Simulation summary

| formula | symmetry | system | theory | remark | result |
|---|---|---|---|---|---|
| ScGa2AlN4 | P2/m | - | DFT (PBEsol) | - | mean electronic relative permittivity 7.908; long-wavelength refractive index (mean over directions) 2.812 |
| tetragonal YRu$_{2}$Si$_{2}$(100) surface | I4/mmm | 6.2 Å thick film | r2SCAN meta-GGA | doubtful: it includes the strain energy of another functional's geometry | surface energy 2.38 J/m2 |
| trigonal Hf$_{2}$TaS$_{5}$Se | P3m1 | neutral sulfur monovacancy (V$_\text{S}$) (site 5 of 5), cell size N$_{atoms}$ = 36 | PBE+D3(BJ) | - | density of states within about 0.4 eV of the Fermi level 0.246 states/eV per atom |
| hexagonal Ta$_{2}$NbN$_{3}$(10$\bar{1}$0) surface | P$\bar{6}$2m | 18.0 Å thick film | DFT (PBE) | - | work function 4.73 eV |
| MoPI | P63mc | - | MACE-MPA-0 (machine-learned potential) | doubtful: it includes the strain energy of another functional's geometry | energy of formation 0.07 eV/atom |
| rhombohedral ordered MnS$_{0.5}$Se$_{0.5}$ | R$\bar{3}$m | - | DFT (PBEsol) | - | lattice constant a 3.658 Å; lattice constant c 17.68 Å |
| 4H-gallium(II) selenide | - | neutral selenium monovacancy (V$_\text{Se}$) (site 3 of 4), 48-atom host supercell, Ga-rich regime | PBE+D3 | doubtful: it includes the strain energy of another functional's geometry | defect formation energy 1.56 eV |
| orthorhombic TiCoCu$_{2}$(110) surface | Pmmm | 4.3 Å thick film | DFT (PBE) | - | work function 4.46 eV |